First-principles data

amorphous HfO2, reaction Hf-O + HBr → Hf-Br + H-O of one molecule with one Hf-O bond, at one 2.26 Å bond picked as typical, with the attacked Hf bonded to 7 O, and the leaving O to 4 Hf at angles of 103°, 114° and 137° to the bond | r2SCAN on r2SCAN+rVV10 geometries (remark: the same calculation in r2SCAN+rVV10 missed its lab check on reaction energies; a learned potential made the glass; other bonds change too; the search is unsure in glasses with a metal; the molecule falls apart with no barrier; includes a lasting rearrangement of the glass) | ΔEr with respect to the isolated gas molecule and the empty glass host (exothermic if < 0) 3.03 eV
amorphous Si₃N₄, surface groups: 4.3 NH₂/nm² + 4.3 NH/nm², reaction [C5H8O2]H* + RuO4 → [C5H8O2]ORuO2(OH)* at a full inhibitor layer of pivalic acid (bound by tBuCOOH + NH2* → C5H9O2* + NH3; 3.4 per nm²), less one molecule per cell,, simulation cell cross-section 1.16 nm² | optB88-vdW//r2SCAN+rVV10 (remark: not checked against measurements; its edge-sharing tetrahedra may be unusually reactive; one patch of a glass that a learned potential made; the slab has a lower form) | E(adsorbed products) − E(separated reactants) -1.16 eV